Simulation summary

1. CuBe4Al (100) (F-43m, no. 216): r²SCAN surface energy 1.81 J/m²
2. Pb5Bi4 (010) (C2/m, no. 12): r²SCAN+rVV10 surface energy 0.44 J/m²